Calculated properties

* CsHI2Cl2 (Cm): vdW-DF-cx density 3.77 g/cm³
* LaIn2I5 (#11): r2SCAN+rVV10 density 5.30 g/cm³, energy above competing phases 37 meV/atom, cohesive energy 3.21 eV/atom
* RbInTe2 (#140): r2SCAN+rVV10 density 5.27 g/cm³, energy above competing phases -85 meV/atom, cohesive energy 3.02 eV/atom
* LiPt2Be (#123): r²SCAN density 14.49 g/cm³, energy above competing phases 29 meV/atom, cohesive energy 4.90 eV/atom, states at Fermi level 0.24 per eV per atom
* Pd5GaPb (#123): r²SCAN density 11.53 g/cm³, cohesive energy 4.13 eV/atom, states at Fermi level 0.364 per eV per atom
* YPd2Be3 (R-3m): PBEsol density 6.16 g/cm³, states at Fermi level 0.36 per eV per atom
* Mg5Sb2Te2 (#164): rev-vdW-DF2 density 4.33 g/cm³
* HgV2O6 (C2/m): r²SCAN density 5.53 g/cm³, energy above competing phases -18 meV/atom, cohesive energy 5.04 eV/atom
* Zr2AlN (P63/mmc): r²SCAN density 5.66 g/cm³, energy above competing phases 53 meV/atom, cohesive energy 6.14 eV/atom, states at Fermi level 0.37 per eV per atom
* ordered In0.5Al0.5N (#33): r²SCAN density 5.54 g/cm³, energy above competing phases 13 meV/atom, cohesive energy 4.74 eV/atom
* Ra3SnSe3S (#160): r2SCAN+rVV10 density 6.09 g/cm³, cohesive energy 4.28 eV/atom
* LaPdO2Cl (Pnma): r²SCAN density 5.86 g/cm³, cohesive energy 5.00 eV/atom